Compound  Space group  Method  Result  expt.
trigonal TlNiAtO6  P312  r2SCAN+U  reflectance at a wavelength of 450 nm 22 %; reflectance at a wavelength of 550 nm 20 %; reflectance at a wavelength of 633 nm 20 %; reflectance at a wavelength of 650 nm 21 %  -
monoclinic Cs2PuB2O7  C2/c  r2SCAN shifted to the HSE06 gap  lowest photon energy with direct absorption coefficient α_dir ≥ 1 μm⁻¹ 3.08 eV; calculated absorption onset energy minus bandgap 0.10 eV; lowest photon energy with direct absorption coefficient α_dir ≥ 10 μm⁻¹ 3.60 eV; 589 nm absorption coefficient due to k-conserving transitions 0.00 per μm; theoretical maximum power conversion efficiency of a 0.5 μm thick solar cell from direct absorption 2.7 %  -
triclinic CeS2I2  P-1  r2SCAN+rVV10  hole effective mass at 6° from [1−1−1] 2.1 m₀; hole effective mass at 11° from [1−11] 4.9 m₀; hole effective mass at 13° from [11−1] 34 m₀  -
monoclinic MgNiP4O12  C2/c  r2SCAN+U shifted to the HSE06 gap  lowest photon energy with direct absorption coefficient α_dir ≥ 1 μm⁻¹ 6.11 eV; calculated absorption onset energy minus bandgap 0.01 eV; lowest photon energy with direct absorption coefficient α_dir ≥ 10 μm⁻¹ 9.26 eV; 589 nm absorption coefficient due to k-conserving transitions 0.00 per μm; theoretical maximum power conversion efficiency of a 0.5 μm thick solar cell from direct absorption 0.0 %  -
tetragonal La4IrIn3  P4/mmm  r²SCAN  Re(ε) at 633 nm -2.7; ε2 at 633 nm 21  -
monoclinic NbFePt4  C2/m  r²SCAN  Vzz(Nb) 4.26 ×10²¹ V/m²; quadrupole asymmetry parameter for niobium 0.57; size of the Nb NMR quadrupolar coupling CQ 33.0 MHz; frequency of the uppermost Nb NQR line 5.34 MHz; Vzz(Fe) -3.75 ×10²¹ V/m²; quadrupole asymmetry parameter for iron 0.37  -
orthorhombic La4AgAu3  Pmm2  r²SCAN  gold 5d occupation number per atom 9.5; occupied Au 5d band center relative to the Fermi level -5.00 eV  -
V2RuPt8  C2/m  r²SCAN  size of the Ru NMR quadrupolar coupling CQ 23.6 MHz; frequency of the uppermost Ru NQR line 6.97 MHz  -
trigonal CeNiUO6  P-31c  r2SCAN+U  nearest-neighbour Ni–O distance 2.08 Å; nearest-neighbour U–O distance 2.08 Å; nearest-neighbour Ce–O distance 2.28 Å  -
monoclinic Cs2TiBr4Cl2  C2/m  r2SCAN with spin–orbit coupling  valence-band spin splitting Δv 0.00 meV; spin-splitting parameter α of the valence band 0.00 eV Å; conduction-band spin splitting 0.00 meV; conduction-band spin-splitting coefficient α 0.00 eV Å  -
orthorhombic Cu2Ag4Au5  Pbam  r²SCAN  unscreened plasma frequency 6.23 eV; root mean square (RMS) electron velocity on the Fermi surface 9.62 ×10⁵ m/s; ρλ 12.9 ×10⁻¹⁶ Ω m²; smallest principal plasma frequency 5.22 eV; ħω_p (max) 7.41 eV; best-axis ρλ 8.70 ×10⁻¹⁶ Ω m²  -
Ce2Cu2Cd  C2/m  r²SCAN  net magnetization 0.0 μB/atom  -
cubic Rh2FeAl  Fm-3m  r2SCAN with spin–orbit coupling  m_orb(Rh) for M ∥ a 0.027 Bohr magnetons; m_orb(Fe) for M ∥ a 0.055 Bohr magnetons  -
hexagonal BaCdGe  P6_3/mmc  r²SCAN  5d-projected local density of states at the Fermi level per eV per barium atom 0.16; 4d-projected local density of states at the Fermi level per eV per cadmium atom 0.002; 4s-projected local density of states at the Fermi level per eV per germanium atom 0.00; 4p-projected local density of states at the Fermi level per eV per germanium atom 0.064  -
tetragonal Fr3Mn2Br7  I4/mmm  r2SCAN+U+rVV10  net magnetization 0.0 μB/atom  -
triclinic C10H11NO3S  P-1  r2SCAN+rVV10  formation enthalpy -0.2 eV per atom  -
NaGdTe2  R-3m  r2SCAN+rVV10  nearest-neighbour Gd–Te distance 3.11 Å; nearest-neighbour Na–Te distance 3.22 Å  -
PtS2  R-3m  r2SCAN+rVV10  calculated direct gap Eg^dir 1.20 eV; calculated band-gap energy (incl. SOC) 1.00 eV  PtS2 (P-3m1): band gap 0.95 eV
Ti2VSn  P4/mmm  r²SCAN  log-log slope of magnetic moment versus volume 3.16; bulk modulus 110 GPa  -
InCr(BO3)2  R-3  r2SCAN+U  magnetic moment at the Cr site 2.47 Bohr magnetons  -
monoclinic KNp(AsO4)2  C2/m  r²SCAN  magnetic moment at the Np site 1.80 Bohr magnetons  -
tetragonal SrCuAgGe2  I-4m2  r²SCAN  calculated band gap 0.0 eV  -
tetragonal TaNi2Ru  I4/mmm  r²SCAN  CIELAB lightness 80; a* 0.00; color parameter b* -3; C* 3  -
triclinic PbSbF7  P-1  r2SCAN+rVV10  electron effective mass me* (10° off the b-axis) 0.72 m₀; electron effective mass me* at 8° from a 1.1 m₀; conduction-band effective mass at 7° from the normal to the (001) plane 2.9 m₀  -